Q: What does optB86b-vdW give for IrCu5 (R-3m) (at 6 GPa)?
A: The density of states within about 0.2 eV of the Fermi level is 0.586 states/eV per atom.

Task: estimate the rev-vdW-DF2 result for trigonal InGa3N3Sb (P3m1, trigonal) (-1% (0001) biaxial strain).
Answer: density of states within about 0.2 eV of the Fermi level 0.128 states/eV per atom, energy relative to the unstrained cell 3.131 meV/atom and mean in-plane stress, positive in tension -3.072 GPa

Q: What does r2SCAN meta-GGA give for WMoIrPt (Pmm2) (-2% uniaxial strain along [001])?
A: The density of states within about 0.2 eV of the Fermi level is 0.475 states/eV per atom, the mean Fermi velocity is 5.637 10⁵ m/s and the uniaxial stress, positive in tension is -10.72 GPa.

Task: estimate the GGA-PBEsol result for tetragonal Sr2CeWS6 (P4/mmm, tetragonal) (at the lattice parameters of Ba2CeWS6) (remark: doubtful).
Answer: density of states within about 0.2 eV of the Fermi level 0.517 states/eV per atom

Task: estimate the GGA-PBE result for a sheet of NbSe2 (+1% uniaxial strain along a shortest lattice vector).
Answer: density of states within about 0.2 eV of the Fermi level 0.699 states/eV per atom, energy relative to the unstrained cell 0.564 meV/atom and uniaxial stress, positive in tension 0.622 N/m

Q: What does revPBE give for L12-ordered Fe3Au?
A: The density of states within about 0.2 eV of the Fermi level is 1.079 states/eV per atom, the spin polarisation near the Fermi level is -71.86 % and the largest spin moment on one atom is 2.730 μB.

Task: estimate the MS2 result for trigonal HgCoOSe (P3m1, trigonal) (remark: not the ground state).
Answer: density of states within about 0.2 eV of the Fermi level 0.522 states/eV per atom, mean Fermi velocity 4.885 10⁵ m/s, spin polarisation near the Fermi level 15.78 % and largest spin moment on one atom 2.123 μB

Task: estimate the r2SCAN meta-GGA result for rhombohedral RuCu4 (R-3m, rhombohedral) (at the lattice parameters of NiCu4).
Answer: density of states within about 0.2 eV of the Fermi level 0.584 states/eV per atom

Task: estimate the GGA-PBE result for hexagonal Tl3Pb (P63/mmc, hexagonal).
Answer: density of states within about 0.2 eV of the Fermi level 0.531 states/eV per atom

Task: estimate the GGA-PBE result for La2PtAlSn2 (Imm2) (+2.4% biaxial strain in the (001) plane, other dimensions held).
Answer: density of states within about 0.2 eV of the Fermi level 0.707 states/eV per atom, energy relative to the unstrained cell 13.32 meV/atom and mean in-plane stress, positive in tension 3.151 GPa

Q: What does GGA-PBEsol give for monoclinic Pt2ZnCoO4 (P2/m, monoclinic) (remark: doubtful: the average over energy may be far from the value at the Fermi level itself, and can even change the other way)?
A: The density of states within about 0.2 eV of the Fermi level is 0.591 states/eV per atom.

Q: What does GGA-PBE give for tetragonal Ge2TiSiN4 (I-4, tetragonal)?
A: The density of states within about 0.2 eV of the Fermi level is 0.123 states/eV per atom.